We ran r²SCAN+rVV10 on the (110) surface of AgHg2AlTe4 (I-42m) and found that its surface energy γ is 0.35 J/m^2. We ran r²SCAN on the (311) surface of NaB12 (Fm-3m) and found that its surface energy γ is 1.74 J/m^2. When a Ga₂SbAs(320) slab (Pna2₁, #33) is calculated with r²SCAN+rVV10, the surface energy γ is 0.67 J/m^2. We ran r²SCAN on a Pt₆CaO₈(221) slab (Pm3̄, #200) and found that its surface energy γ is 1.76 J/m^2. We ran r²SCAN on a brownmillerite Fe₂Sr₂O₅(101) slab (Ima2, #46) (remark: may be polar) and found that its surface energy γ is 1.22 J/m^2. When an Al₅Mg₇La(001) slab (Imm2, #44) is calculated with r²SCAN, the surface energy γ is 0.77 J/m^2. We ran r²SCAN on the (210) surface of antifluorite Be2B (Fm-3m) and found that its surface energy γ is 1.49 J/m^2. When a TaZrPbTlO₆(010) slab (Aem2, #39) is calculated with r²SCAN, the surface energy γ is 0.93 J/m^2. We ran r²SCAN on an AlScTeO₆(0001) slab (P312, #149) (remark: may be polar) and found that its surface energy γ is 3.56 J/m^2. We ran r²SCAN on a Zn₄MgS₅(101̄1) slab (P3m1, #156) (remark: may be polar) and found that its surface energy γ is 0.63 J/m^2. We ran r²SCAN on a BeTaB(201) slab (C2/m, #12) and found that its surface energy γ is 3.52 J/m^2. We ran r²SCAN on a RuMg₂O₄(100) slab (Fd3̄m, #227) and found that its surface energy γ is 1.04 J/m^2. Experimentally, Al2O3 (phase not stated) has a mean surface energy of 0.905 J/m² (polycrystal). We ran r²SCAN on a CaIrO3-type alumina(110) slab (remark: perhaps lowered by a distortion) and found that its surface energy γ is 0.83 J/m^2. When the (021) surface of Rb3Cu5Se5 (C2221) is calculated with r²SCAN+rVV10, the surface energy γ is 0.34 J/m^2. When a MnP-type tungsten phosphide(101) slab is calculated with r²SCAN, the surface energy γ is 1.53 J/m^2. We ran r²SCAN on a Be₂SiS₄(103) slab (I4̄, #82) (remark: may be polar) and found that its surface energy γ is 0.75 J/m^2. We ran r²SCAN on an Al₇Ba₃Si₁₆(111) slab (P4̄3n, #218) and found that its surface energy γ is 0.88 J/m^2. We ran r²SCAN on a PtCo₃Si₄(101̄1) slab (R3, #146) (spin-restricted) and found that its surface energy γ is 1.30 J/m^2. When the (01-18) surface of NaLiYScSeS3 (R3m) is calculated with r²SCAN, the surface energy γ is 0.48 J/m^2. When the (0001) surface of PaOs3B (P63/mmc) is calculated with r²SCAN+rVV10, the surface energy γ is 2.63 J/m^2. We ran r²SCAN on a TaSc₃O₇(010) slab (Cm, #8) and found that its surface energy γ is 1.01 J/m^2. When a Be₂NiFe(210) slab (P4/mmm, #123) is calculated with r²SCAN, the surface energy γ is 2.85 J/m^2. We ran r²SCAN+rVV10 on a Ba₃Ge(041) slab (Cmcm, #63) and found that its surface energy γ is 0.39 J/m^2. When the (110) surface of NbTc2Ge (Fm-3m) is calculated with r²SCAN, the surface energy γ is 2.27 J/m^2. When an AlZn₂Zr₃N(111) slab (Fd3̄m, #227) is calculated with r²SCAN, the surface energy γ is 1.77 J/m^2. We ran r²SCAN on a Sn₂Mn₃Li₃(001) slab (P4mm, #99) and found that its surface energy γ is 0.57 J/m^2. When a Li₂GeSe₂(001) slab (P2₁/m, #11) is calculated with r²SCAN+rVV10, the surface energy γ is 0.22 J/m^2. When a ScLuH₂O₂(112) slab (P4̄m2, #115) is calculated with r²SCAN, the surface energy γ is 1.15 J/m^2. When a GaZnBa₄N₄(1̄22) slab (P1̄, #2) is calculated with r²SCAN+rVV10, the surface energy γ is 0.57 J/m^2. When a Mn₄CoN₅(100) slab (I4/m, #87) is calculated with r²SCAN, the surface energy γ is 1.22 J/m^2. When a NiCo(111) slab (Pm3̄m, #221) is calculated with r²SCAN (remark: perhaps lowered by a distortion), the surface energy γ is 2.41 J/m^2. We ran r²SCAN on an Al₃Re₄(101̄0) slab (R3̄, #148) and found that its surface energy γ is 2.00 J/m^2.